Calculated properties

gamma-CuTi-type AgTi, +1.2% shear strain between [100] and [001]; HSE; DOS within ~0.2 eV of E<sub>F</sub> 0.304 states/eV per atom; mean carrier speed at the Fermi energy 4.310 10⁵ m/s; energy difference ΔE with respect to the unstrained lattice 0.465 meV atom⁻¹; τ 0.707 GPa
CaGa<sub>2</sub>NiRu (I-4m2, #119); MS-PBEl; DOS within ~0.2 eV of E<sub>F</sub> 0.280 states/eV per atom
HfZrSnN (P-6m2); DFT-LDA; DOS within ~0.2 eV of E<sub>F</sub> 0.413 states/eV per atom
AgAsCl<sub>6</sub>K (C2, #5); MS1 (remark: doubtful: the average over energy may be far from the value at the Fermi level itself, and can even change the other way); DOS within ~0.2 eV of E<sub>F</sub> 0.582 states/eV per atom
Hf3CN2 (P-3m1); rSCAN; DOS within ~0.2 eV of E<sub>F</sub> 0.257 states/eV per atom
CCuTaTi (R3m, #160); r²SCAN; DOS within ~0.2 eV of E<sub>F</sub> 0.456 states/eV per atom; mean carrier speed at the Fermi energy 2.633 10⁵ m/s; intraband plasma frequency ω<sub>p</sub> (isotropic average) 2.600 eV; ab-plane unscreened plasma frequency 2.887 eV; Drude ħω_p (c-axis component) 1.902 eV; direction-averaged ρλ 22.45 10⁻¹⁶ Ω m²
Ge<sub>3</sub>S<sub>2</sub>SeTe<sub>3</sub> (R3, #146), on the lattice of Hf3S2SeTe3; mBEEF; DOS within ~0.2 eV of E<sub>F</sub> 0.588 states/eV per atom
WMoRh2 (P4/mmm); SOGGA; DOS within ~0.2 eV of E<sub>F</sub> 0.468 states/eV per atom; mean carrier speed at the Fermi energy 7.230 10⁵ m/s
AlSnY<sub>6</sub> (P4/mmm, #123), on the lattice of Sc6AlSn; BEEF-vdW; DOS within ~0.2 eV of E<sub>F</sub> 0.996 states/eV per atom
CuPtW (P-6m2, #187), on the lattice of NbPtCu; DFT-LDA; DOS within ~0.2 eV of E<sub>F</sub> 0.431 states/eV per atom; mean carrier speed at the Fermi energy 5.410 10⁵ m/s
CuHf<sub>2</sub>In (P4/mmm, #123); r²SCAN; DOS within ~0.2 eV of E<sub>F</sub> 0.637 states/eV per atom; mean carrier speed at the Fermi energy 3.289 10⁵ m/s; intraband plasma frequency ω<sub>p</sub> (isotropic average) 3.617 eV; ab-plane unscreened plasma frequency 3.776 eV; Drude ħω_p (c-axis component) 3.275 eV; direction-averaged ρλ 16.35 10⁻¹⁶ Ω m²
Pt2CuSi (P4/mmm), on the lattice of Rh2CuSi; rSCAN; DOS within ~0.2 eV of E<sub>F</sub> 0.372 states/eV per atom; mean carrier speed at the Fermi energy 6.437 10⁵ m/s